DFT results

A surface Al atom (bonded to 5 O, and to C of the adsorbate; 1.4 Å below the adsorbate-free surface's top heavy atom) beside reacted AlMe3 (split into C2H6Al (on Al and O) and CH3 (on Al)) on OH-terminated α-Al₂O₃(11̄02) with terminal and bridging OH densities of 4.1 and 4.1 nm⁻², respectively (surface concentration Γ = 0.82 nm⁻²) was studied in r²SCAN ΔSCF on r²SCAN+rVV10 geometries (remark: its lab check passed, but had no case like this; its calibration, in a metal, may not carry over; other products may be lower), where its core-level Al 2p3/2 binding energy (from the vacuum level of the adsorbate-free surface, calibrated to one measured line) equals 78.69 eV.